First-principles data

DFT (LDA) gives RbLiZnTe2 [P3m1, no. 156] (remark: doubtful) a directional harmonic mean hole mass ⟨1/mh*⟩⁻¹ of 0.349 mₑ. revTPSS gives Ba3GeO [Pm-3m, no. 221] a cell volume per atom of 31 A^3/atom.